Simulation summary

Task: estimate the DFT (r2SCAN) result for RhRu5Ta4 (C2/m).
Answer: elastic constant C44 124 GPa, elastic constant C55 117 GPa, elastic constant C66 143 GPa, elastic constant C15 18.0 GPa, elastic constant C25 3.6 GPa and elastic constant C35 -14.8 GPa